r²SCAN+rVV10 run on C₁₆H₁₆N₂O₂S₂ (C2/c, monoclinic) finished: n(C 2p) per atom summed over filled states = 2.8, occupied C 2p band centre relative to the VBM = -4.56 eV, n(H 1s) per atom summed over filled states = 0.7, occupied H 1s band centre relative to the VBM = -5.25 eV, n(O 2p) per atom summed over filled states = 4.6, occupied O 2p band centre relative to the VBM = -3.14 eV